Computed values

We ran r²SCAN+rVV10 on Pb2CdO2Cl2 (C2/m) and found that its enthalpy of formation is -1.43 eV per atom.